First-principles data

compound; system; functional; remark; result
gas-phase reaction Lu(OiPr)3 → Lu(OH)(OiPr)2 + propene; -; PBE0-D3(BJ); not checked against measurements; "one-step activation enthalpy at 298 K 268.7 kJ/mol; entropy of activation at 298 K and 1 bar (one step) -14 J/(mol K)"
gas-phase reaction MoCl5 + Si(NH2)4 → Mo(NHSi(NH2)3)Cl4 + HCl; "second reactant: a molecular model of an amino group; surface modeled: silicon nitride"; ωB97M-V//ωB97X-D3(BJ) (ωB97X-V for some structures); "not checked against measurements; another of the model's groups binds in the highest saddle, which may lie too low"; enthalpy barrier at 298 K with respect to the free reactants on the doublet potential energy surface -18.2 kJ/mol
the gas-phase abstraction Ga(CH3)3 + OH → Ga(CH2)(CH3)2 + H2O; -; r2SCAN-D4//ωB97X-D3(BJ); the same calculation in ωB97M-V missed its lab check on activation energies; enthalpy barrier at 298 K with respect to the free reactants on the doublet potential energy surface -80.0 kJ/mol
gas-phase reaction CH3CH2NHCH3 → CH3NH2 + C2H4; -; ωB97M-V//PBE0-D3(BJ); this method missed its lab check on main-group barriers; ΔH‡(298 K), single step 273.5 kJ/mol
gas-phase reaction HCl + cyclo[NHSiH2NHSiH2] → NH2SiH2NHSiH2Cl; "second reactant: a molecular model of a silazane ring of two Si; surface modeled: silicon nitride"; PW6B95-D3(BJ)//ωB97X-D3(BJ); "not checked against measurements; a structure keeps a stray imaginary mode"; activation enthalpy at 298 K relative to the separated reactants on the singlet surface 17.5 kJ/mol
gas-phase reaction Ru(C2H5)Cp(CO) + Si(OH)(CH3)(OSiH3)2 → RuH(OSi(CH3)(OSiH3)2)(C2H5)Cp(CO); "second reactant: a molecular model of a silanol beside a methyl; surface modeled: a low-k organosilicate"; PBE0-D3(BJ)//ωB97X-D3(BJ); not checked against measurements; activation enthalpy at 298 K relative to the separated reactants on the singlet surface 73.7 kJ/mol
gas-phase reaction MoCpH(CO)3 + NH3 → MoH(NH2)(CO)3 + CpH; -; CCSD(T)//PBE0-D3(BJ); "not checked against measurements; the saddle lies below the separated products; the barrier from the reactants' complex may be much higher"; enthalpy of activation at 298 K (one step, relative to separated reactants) 208.1 kJ/mol
gas-phase reaction AlH2(CH3CH(CH3)O) → AlH2(CH3) + CH3CHO; -; PBE0-D3(BJ); "the same calculation in ωB97M-V missed its lab check on main-group barriers; the saddle lies below the separated products"; "ΔH‡(298 K), single step 150.0 kJ/mol; activation entropy at 298 K and 1 bar (one step) -5 J/(mol K)"
gas-phase reaction B(OtBu)3 + H2O → B(OH)(OtBu)2 + tBuOH; -; ωB97M-V//PBE0-D3(BJ); "not checked against measurements; the barrier from the reactants' complex may be much higher"; "enthalpy of activation at 298 K (one step, relative to separated reactants) 92.2 kJ/mol; one-step Gibbs activation energy at 298 K and 1 bar with respect to the free reactants 139 kJ/mol; one-step Gibbs activation energy at 500 K and 1 bar with respect to the free reactants 170 kJ/mol; one-step Gibbs activation energy at 700 K and 1 bar with respect to the free reactants 202 kJ/mol"
gas-phase reaction W(O)HF3 → WOF2 + HF; -; ωB97M(2)//PBE0-D3(BJ); not checked against measurements; one-step activation enthalpy at 298 K 217.5 kJ/mol
the gas-phase oxidative addition WCp2 + CH3OH → WH(CH3O)Cp2; -; r2SCAN-D4//ωB97X-D3(BJ); "the same calculation in ωB97M-V missed its lab check on activation energies; strong spin-orbit coupling is left out"; 298 K activation enthalpy for the triplet channel measured from the separated-reactant asymptote 77.7 kJ/mol
gas-phase reaction Ru(C2H5)Cp(CO) + Si(OH)3(Si(OH)3) → Ru(Si(OH)3)2(C2H5)Cp(CO); "second reactant: a molecular model of an oxygen vacancy, which is an Si-Si bond; surface modeled: silica"; ωB97M-V//ωB97X-D3(BJ); not checked against measurements; activation enthalpy at 298 K relative to the separated reactants on the singlet surface 64.1 kJ/mol
gas-phase reaction ZrCp2(OtBu)2 → ZrCp2(OH)(OtBu) + Me2C=CH2; -; ωB97M(2)//PBE0-D3(BJ); not checked against measurements; one-step activation enthalpy at 298 K 250.3 kJ/mol
the gas-phase reaction SiMe(OMe)3 + H2O → SiMe(OH)(OMe)2 + MeOH; -; CCSD(T)//PBE0-D3(BJ); "not checked against measurements; the barrier from the reactants' complex may be much higher"; enthalpy of activation at 298 K (one step, relative to separated reactants) 98.7 kJ/mol
gas-phase reaction Sc(iPr)3 → ScH(iPr)2 + propene; -; ωB97M-V//PBE0-D3(BJ); "not checked against measurements; the saddle lies below the separated products"; "one-step activation enthalpy at 298 K 68.8 kJ/mol; ΔG^‡ for one step at 298 K, 1 bar 72 kJ/mol; ΔG^‡ for one step at 500 K, 1 bar 74 kJ/mol; ΔG^‡ for one step at 700 K, 1 bar 77 kJ/mol"
gas-phase reaction InCp + H2O → In(OH) + CpH; -; ωB97M(2)//PBE0-D3(BJ); "not checked against measurements; the barrier from the reactants' complex may be much higher"; enthalpy of activation at 298 K (one step, relative to separated reactants) 73.6 kJ/mol
the gas-phase reaction Ru(chd)(CO)2 + Si(CH3)(OSiH3)3 → Ru(Si(OSiH3)3)(CH3)(chd)(CO)2; "second reactant: a molecular model of a methyl; surface modeled: a low-k organosilicate; chd: 1,3-cyclohexadiene"; ωB97M-V//ωB97X-D3(BJ); not checked against measurements; activation enthalpy at 298 K relative to the separated reactants on the singlet surface 29.8 kJ/mol
gas-phase reaction Si(OEt)4 + H2O → Si(OH)(OEt)3 + EtOH; -; CCSD(T)//PBE0-D3(BJ); "not checked against measurements; the barrier from the reactants' complex may be much higher"; enthalpy of activation at 298 K (one step, relative to separated reactants) 90.1 kJ/mol
the gas-phase reaction RhF3 + NH3 → RhF2(NH2) + HF; -; CCSD(T)//ωB97M-V; "not checked against measurements; the saddle lies below the separated products; the program warned about an electronic state; the reactants first form a complex; the barrier from the reactants' complex may be much higher"; enthalpy of activation at 298 K (one step, relative to separated reactants) -122.3 kJ/mol
the gas-phase reaction SiMe3(OMe) + NH3 → SiMe3(NH2) + MeOH; -; PBE0-D3(BJ); "not checked against measurements; the barrier from the reactants' complex may be much higher"; "enthalpy of activation at 298 K (one step, relative to separated reactants) 132.0 kJ/mol; ΔS^‡ of the elementary step at 298 K and 1 bar, vs. separated reactants -157 J/(mol K)"
gas-phase reaction SiCl3(CH2CH2CH3) + Si(OH)(CH3)(OSiH3)2 → Si(CH3)(OSiH3)2(OSiCl2(CH2CH2CH3)) + HCl; "second reactant: a molecular model of a silanol beside a methyl; surface modeled: a low-k organosilicate"; PW6B95-D3(BJ)//ωB97X-D3(BJ); "not checked against measurements; part of the path wasn't followed, so the barrier may be higher"; activation enthalpy at 298 K relative to the separated reactants on the singlet surface 37.5 kJ/mol
gas-phase abstraction WH2Cp2 + Cl → WHCp2 + HCl; -; r2SCAN-D4//ωB97X-D3(BJ); "the same calculation in ωB97M-V missed its lab check on activation energies; the saddle lies below the separated products; strong spin-orbit coupling is left out"; enthalpy barrier at 298 K with respect to the free reactants on the doublet potential energy surface -154.1 kJ/mol
gas-phase oxidative addition MoCp(CO)(NO) + H2O → MoHCp(OH)(CO)(NO); -; CCSD(T)//ωB97X-D3(BJ) (ωB97X-V for some structures); "the same calculation in ωB97M-V missed its lab check on activation energies; its basis overbinds saddles with such heavy atoms, so the barrier is probably too low"; activation enthalpy at 298 K relative to the separated reactants on the singlet surface 1.6 kJ/mol
gas-phase reaction SiHCl3 + NH3 → SiCl3(NH2) + H2; -; ωB97M(2)//PBE0-D3(BJ); "not checked against measurements; the barrier from the reactants' complex may be much higher"; enthalpy of activation at 298 K (one step, relative to separated reactants) 160.8 kJ/mol